Simulation summary

- tetragonal TmIrPd<sub>8</sub> (space group P4/m, #83): r2SCAN meta-GGA E<sub>f</sub> -0.31 eV/atom
- monoclinic Y<sub>3</sub>Mn<sub>5</sub>O<sub>12</sub> (space group Pm, #6): r2SCAN meta-GGA E<sub>f</sub> -2.76 eV/atom
- BaSrZr2O3N2 (space group P4/nmm): r2SCAN meta-GGA E<sub>f</sub> -2.69 eV/atom
- tetragonal Ta<sub>4</sub>MnNi (space group I422, #97), no spin: r2SCAN meta-GGA E<sub>f</sub> -0.07 eV/atom